First-principles data

compound  system  theory  remark  spin multiplicity of the ground state
gaseous CoF4⁺  cation of: cobalt tetrafluoride  ωB97M-V//ωB97X-D3(BJ)  a ground state's spin is unsure  7